First-principles data

DD-PBE0 predicts that a single O2 molecule in an interstitial position in low-density (4.75 g/cm³) amorphous InGaZnO4 (site beside a cavity, triplet O2 when q = 0, no metal–O bond at either end) (remark: a learned potential made the glass; not checked against measurements, and a related check on crystals missed; one site in one model; includes a lasting rearrangement of the glass) has an effective correlation energy U of 0.88 eV.
scalar-relativistic PBE0 predicts that an isolated neutral Ca–Ga atom pair (lowest-lying state found, central collision (b = 0), energy in the centre-of-mass frame) (remark: not checked against measurements) has a distance of closest approach (at 1 eV) of 2.171 Å, a distance of closest approach (at 3 eV) of 1.944 Å, a distance of closest approach (at 10 eV) of 1.613 Å, a distance of closest approach (at 30 eV) of 1.300 Å, a distance of closest approach (at 100 eV) of 0.996 Å and a distance of closest approach (at 300 eV) of 0.736 Å.
ωB97M-V//ωB97X-D3(BJ) gives the gas-phase dissociation SnClBr2⁺ → SnBr2 + Cl⁺ (remark: not checked against measurements) a dissociation energy at 0 K of 6.56 eV.
harmonic transition-state theory on r2SCAN+rVV10//rev-vdW-DF2 predicts that CH3CNHCH3* dissociation to CH3CNHCH2* + H* on Ni-terminated δ-Ni2Si(100) (cell axes ordered b < a < c) (remark: the same calculation in rev-vdW-DF2 missed its lab check on barriers) has a log10 of the forward rate constant in s⁻¹ (200 °C) of 6.7, a log10 of the forward rate constant in s⁻¹ (300 °C) of 7.7, a log10 of the forward rate constant in s⁻¹ (400 °C) of 8.4 and a log10 of the backward rate constant in s⁻¹ (300 °C, per site at unit coverages) of 8.4.
rev-vdW-DF2 predicts that the decomposition of surface-bound RuO3 to surface-bound RuO2 and oxygen adatom on Ru(10-11) has a Ru-O distance in the transition state (breaking bond) of 2.28 Å, a magnitude of the transition state's imaginary frequency (rigid slab) of 183 cm-1, a net Bader charge on the adsorbate in the transition state of -1.58 e and a zero-point correction to the forward barrier of -0.02 eV.
ωB97M-V//ωB97X-D3(BJ) gives the gas-phase oxidative addition IrCp(CO) + Si2H6 → Ir(SiH3)2Cp(CO) (remark: this method missed its lab check on transition metals' reaction enthalpies; strong spin-orbit coupling is left out) a reaction enthalpy at 298 K of -351.2 kJ/mol, a Gibbs energy of reaction at 100 °C and 1 bar of -280.9 kJ/mol, a Gibbs energy of reaction at 200 °C and 1 bar of -261.6 kJ/mol, a Gibbs energy of reaction at 300 °C and 1 bar of -242.4 kJ/mol and a Gibbs energy of reaction at 400 °C and 1 bar of -223.3 kJ/mol.
PBEsol ΔSCF on r2SCAN+rVV10 geometries predicts that an O atom (bonded to H and C, and to Zr of the surface) of intact adsorbed HCOOH on clean monoclinic ZrO2(-111) surface (at a coverage of 0.75/nm²) (remark: not checked against measurements; at best metastable, as a reacted form is lower) has a core-level O 1s binding-energy shift (relative to O bonded to H and C in gaseous HCOOH) of -2.24 eV.
PBEsol ΔSCF on r2SCAN+rVV10 geometries gives an N atom (in C2H6N; bonded to 2 C, and to Si of the surface) of the adsorbed product of the step SiMe3(NMe2) → SiMe3* + NMe2* on pristine (0001) facet of β-phase Si3N4 (at a coverage of 0.67/nm²) (remark: its lab check passed, but had no case like this; the surface is metastable, as it has a lower form; the product may have lower forms) a core-level N 1s binding energy (from the vacuum level of the adsorbate-free surface, calibrated to one measured line) of 403.95 eV and a core-level N 1s binding-energy shift (relative to the substrate's own line) of 1.14 eV.
HSE06 on r2SCAN+rVV10 geometries predicts that B1-phase GaN with Zn occupying 12.5% and Zr occupying 12.5% of cation sites (fully relaxed Ga36Zn6Zr6N48 supercell, one special quasi-random structure) (remark: this method missed its lab check) has a calculated band gap (counting any defect levels) of 2.35 eV.
ωB97M-V/SMD//B3LYP-D4 gives the third transition state in the aqueous cleavage of the Si-Si bond of Si(OH)-Si at a corner of a ten-atom cage cut from silicon and capped with H, as on a (111) face (a cluster model of silicon) by HF2⁻ (3 further explicit waters, etchant at 1 mol/L, associative path; at this point: 2 H transfers) an intrinsic atomic orbital charge on the central Si of 1.12 e and an intrinsic atomic orbital charge on the leaving Si of -0.06 e.
PBEsol on HSE06 geometries predicts that a Ge vacancy (VGe) in diamond-cubic Ge in No. 227 (at the measured lattice, charge -3, spin 1/2, about C1 symmetry, nucleus: Ge with 4 Ge at 2.45 to 2.49 Å, 4.31 Å from the atom with the most spin) (remark: probably depends on the cell's size; sensitive to the k-mesh) has a net spin on the atom (in its Voronoi cell) of 0.030 electrons.
ωB97X-D3(BJ) gives gaseous Mo(CO)(N2)⁻ (quartet, anion of: carbonyl(dinitrogen)molybdenum) (remark: a ground state's spin is unsure) a Hirshfeld charge on the Mo atom of -0.06 e, a Hirshfeld charge on the carbonyl ligand of -0.50 e, a Hirshfeld charge on the dinitrogen ligand of -0.44 e, a Hirshfeld spin population on the Mo atom of 3.31, a Hirshfeld spin population on the carbonyl ligand of 0.13 and a Hirshfeld spin population on the dinitrogen ligand of -0.44.
DFT (r2SCAN) predicts that P at the Si position (PSi) in NbSi2 in No. 180 has a relaxation volume (243-site supercell) of -1.3 Å³, a distance from the defect atom to the nearest Nb atom of 2.57 Å and a Bader charge of the P defect atom of -1.01 e.
rev-vdW-DF2 gives Al(CH3)2Cl adsorbed on the Rh (211) facet (remark: this method missed its lab check; some starts fell apart, so it may be short-lived) an adsorption energy (negative if bound) of -2.49 eV and a formation energy (against Al(s), CH4(g), HCl(g) and H2(g)) of -2.35 eV.
r2SCAN-D4//ωB97X-D3(BJ) gives the gas-phase dissociative ionization e⁻ + NbEtF4 → NbF4⁺ + C2H5 + 2 e⁻ (remark: not checked against measurements) a thermochemical threshold energy at 0 K of 10.19 eV.
DFT (r2SCAN) gives a-In-Ga-Zn-O (In:Ga:Zn = 2:1:1) containing an F_i defect (site occupied as fluoride at defect charge -1, F bound 1.99 Å from Ga and 2.19 Å from In, electron chemical potential at the CBM, ½F2 reference state) (remark: a learned potential made the glass; not checked against measurements; one site in one model) a formation energy (charge -1) of -2.99 eV.
ωB97M-V//r2SCAN+rVV10 gives the reaction O-[C3H9Si]* + Ru(EtCp)2 → O-Ru(EtCp)* + [C3H9Si]EtCp (Ru(EtCp)2 = bis(ethylcyclopentadienyl)ruthenium) at a full inhibitor layer of (diethylamino)trimethylsilane (bound by SiMe3(NEt2) + H* → SiC3H9* + C4H11N; 2.8 per nm²) on non-crystalline SiO2 with 4.1 surface OH groups per square nanometer (1.45 nm² supercell) (remark: not checked against measurements; a structure isn't fully relaxed; from a constrained structure, not a true saddle; one patch of a glass that a learned potential made; the slab has a lower form) a transition-state energy (relative to the separated reactants) of 2.11 eV and an activation barrier (from the adsorbed state) of 2.86 eV.
rev-vdW-DF2//r2SCAN+rVV10 predicts that the reaction O(surface) + F2(g) → 2 F(surface) + 1/2 O2(g) on fluorinated wurtzite ZnO(0001), with 5.6 bridging F per nm², after replacing 5.5 O per nm² by 2 F each (1.08 nm² cell) (remark: not checked against measurements; the polar slab has an unscreened field) has a mean reaction energy (from zero up to this coverage) of -4.45 eV.
r2SCAN on rescaled PBEsol geometries gives an unsupported 0.9-nm-thick nanosheet with (111) faces, made of Pt in No. 225 (4-atomic-layer-thick film) a density of states at the Fermi level of 2.29 states/(eV atom).
LAK + defect scattering theory predicts that off-center F on Si's site in ZrSi2 in Cmcm (the 4c Si site whose nearest neighbor is Si at 2.39 Å) (remark: not checked against measurements; another form has nearly the same energy) has a residual resistivity in the dilute limit (averaged over directions) of 45.5 μΩ cm per at.%.
RPBE-D3//r2SCAN+rVV10 predicts that clean p(2×2) Si(100) with tilted (buckled) surface dimers and adsorbed PCl3 (intact molecule, surface coverage 0.85 nm^-2) (remark: the same calculation in r2SCAN+rVV10 missed its lab check; at best metastable, as a reacted form is lower in r2SCAN+rVV10) has an adsorption energy (negative if bound) of -0.86 eV.
detailed balance with unit sticking on optB88-vdW//rev-vdW-DF2 gives RuO2 adsorbed on Ru/Si-terminated CsCl-type RuSi(110) (remark: the same calculation in rev-vdW-DF2 missed its lab check on binding energies; the surface itself rearranges) a log10 of the desorption rate constant in s⁻¹ (200 °C) of -38.3, a log10 of the desorption rate constant in s⁻¹ (300 °C) of -28.5 and a log10 of the desorption rate constant in s⁻¹ (400 °C) of -21.6.
RPBE on r2SCAN geometries gives Al impurity in Ta2C in No. 164 (element-rich limits at μi = μi(pure element) or where a vacancy formation energy reaches zero, other compounds neglected) (remark: the same calculation in r2SCAN missed its lab check) an equilibrium activation energy of diffusion by Ta vacancies, from its most stable site (Ta-rich) of 7.91 eV and an equilibrium activation energy of diffusion by Ta vacancies, from its most stable site (C-rich) of 6.92 eV.
hybrid DFT (HSE06) gives nitrogen vacancy near the Si2N2O/Si(001) interface (Si side of interface 2, 0.4 Å in, site bound to 3 Si) (remark: one site in one model) a net spin moment (charge state +1) of 0.00 μB and a shortest distance across the vacancy, Si-Si (charge state +1) of 2.51 Å.
DFT (r2SCAN) gives Ti at the Al position (TiAl) in IrAl in No. 221 a relaxation volume (216-site supercell) of 3.5 Å³, a distance from the defect atom to the nearest Ir atom of 2.61 Å and a Bader charge of the Ti defect atom of 1.60 e.
r2SCAN+rVV10 predicts that the reaction O-H* + HfCl4 → O-HfCl3* + HCl at a full inhibitor layer of 3-hexyne (bound by hexyne + H* → C6H11*; 2.8 per nm²), less one molecule per cell, on Cu2O(100) with 5.6 bridging OH/nm² (model of native copper oxide) (1.43 nm² supercell) (remark: not checked against measurements; other bonds change too) has a reaction energy (from the separated reactants to the adsorbed products) of -1.31 eV and a reaction energy (from the separated reactants to the separated products) of -1.12 eV.
DFT (r2SCAN) predicts that Pca21-phase Hf0.5Zr0.5O2 with V on 12.5% and vacancies on 3.12% of the cation sites, the vacancies compensating the dopant charge (zero stress, one Zr14Hf13V4O64 SQS supercell, best unconstrained minimum-energy path found for switching 32 f.u.) (remark: not checked against measurements) has a switching barrier of 36.4 meV per formula unit.
one-shot HSE06 on r2SCAN+rVV10 orbitals and geometries predicts that a freestanding HfO2 membrane with (011) faces and 8 cation layers, derived from the polar oIII polymorph (Pca2_1) (polar c axis, 1×2 supercell, 3 F⁻ adsorbed on the positive surface and as many O replaced by F on the negative surface per 74 Å² cell) (remark: not checked against measurements; it may have no barrier to the lower form; only metastable; the k-mesh can miss a band edge) has an electron affinity (from the bulk band edge, polarization's positive face) of 2.13 eV and an electron affinity (from the bulk band edge, polarization's negative face) of 1.51 eV.
PBEsol + Boltzmann transport with a constant mean free path gives monoclinic CoGe (structure optimized with r2SCAN, axes chosen so that a > c > b) (remark: the same calculation in r2SCAN missed its lab check; so anisotropic that a polycrystal's value can lie far from the mean) an apparent carrier density from the size of the mean Hall coefficient at 295 K of 9.92 ×10²² cm⁻³ and a Hall mobility at 295 K per nm of mean free path of 0.527 cm²/(V s).
harmonic transition-state theory on rev-vdW-DF2 gives the formation of Ta(NH2)F* and HF* from Ta(NH2)F2* and H* on the nitrogen-terminated (10-11) facet of ε-TaN (remark: this method missed its lab check on barriers; freeing the products takes more than this barrier; a reactant or product has no intact minimum) a log10 of the forward rate constant in s⁻¹ (200 °C, per site at unit coverages) of -15.6, a log10 of the forward rate constant in s⁻¹ (300 °C, per site at unit coverages) of -10.5 and a log10 of the forward rate constant in s⁻¹ (400 °C, per site at unit coverages) of -6.9.
r2SCAN + T-matrix and Boltzmann transport gives an interstitial Fe atom (Fe_i) in beta-Ga2O3 in No. 12 (charge state +1, 3 unpaired electrons, free-carrier scattering neglected, defect concentration 1 × 10²⁰ cm⁻³) (remark: this method missed its lab check on dopants that give free carriers; the defect's scattering is probably a little low; leaves out scattering by the defect's spin or reorientation; rough, as an atom is too loosely held to be harmonic) a mean phonon-defect scattering rate (1.5 THz) of 15 ns⁻¹, a mean phonon-defect scattering rate (2 THz) of 13 ns⁻¹, a mean phonon-defect scattering rate (3 THz) of 92 ns⁻¹, a mean phonon-defect scattering rate (4 THz) of 83 ns⁻¹ and a mean phonon-defect scattering rate (6 THz) of 95 ns⁻¹.
ωB97X-D3(BJ) gives gaseous Sn(CH2SiMe3)Cl3⁻ (doublet, anion of: trichloro(trimethylsilylmethyl)tin) a zero-point energy of 3.846 eV.